Simulation summary

1. interstitial B at the (101)[010] symmetric tilt grain boundary in θ-CuAl2, 1.08 solute atoms per nm²: RPBE (remark: not checked against measurements; a lower structure of the clean boundary exists) segregation energy from the same sort of site in bulk CuAl<sub>2</sub> (negative if bound) at the most stable site -0.30 eV
2. gas-phase ion-pair formation e⁻ + AlH(OEt) → AlH⁻ + OEt⁺ (rearranged) + e⁻: CCSD(T)//ωB97X-D3(BJ) (remark: not checked against measurements) minimum energy thermochemically required for the reaction at 0 K 9.55 eV